Calculated properties

| formula | system | functional | remark | result |
|---|---|---|---|---|
| cobaltocene-exposed amorphous HfO2 (6.7 OH·nm⁻²) carrying O-Co(C5H5)* from reaction with O-H*, with CpH released | reaction Co(C5H5)* + H2 → CoH(C5H5)* + H* (with that H on an atom that held the fragment), 1.19 nm² slab cell, gas phase at 10 Pa | transition-state theory on rev-vdW-DF2//r2SCAN+rVV10 | not checked against measurements; one patch of a glass that a learned potential made; the precursor's own reaction is doubtful; the reference surface relaxed to a lower form; with estimated vibrations | log10 of the first-order rate constant for reaction of the adsorbed species, in s⁻¹, at 250 °C 3.3 |
| clean W(110) surface | MoF6 adsorbed on a full inhibitor layer of butanal (bound by butanal → C4H7O* + ½ H2; 4.0 per nm²), less one molecule per cell,, supercell area of 1.48 nm² | rev-vdW-DF2//r2SCAN+rVV10 | not checked against measurements | energy of molecular adsorption, with negative values meaning bound -2.55 eV |
| TiN (100), bare | Mo(CO)6 adsorbed on a full inhibitor layer of butylphosphonic acid (bound by BuPO3H2 → PC4H10O3* + ½ H2; 5.6 per nm²), supercell area of 1.78 nm² | rev-vdW-DF2//r2SCAN+rVV10 | not checked against measurements | energy of molecular adsorption, with negative values meaning bound -0.24 eV |
| amorphous SiO2 with 4.1×10¹⁴ OH/cm² | reaction C6H6O3P* + H* → PhPO3H2 at a full inhibitor layer of phenylphosphonic acid (bound by PhPO3H2 + OH* → PC6H6O3* + H2O; 3.4 per nm²), supercell area of 1.45 nm² | transition-state theory on HSE06-D3(BJ)//r2SCAN+rVV10 | r2SCAN+rVV10 missed its lab check on layers' densities and losses; one patch of a glass that a learned potential made; the saddle may be that of another motion; the slab has a lower form | kB T² d ln k_fwd/dT at 250 °C 2.54 eV; log10 of the first-order rate constant of the forward reaction in s⁻¹ at 250 °C -9.5; log10(k_−1/s⁻¹) for the reverse step at 250 °C 10.8 |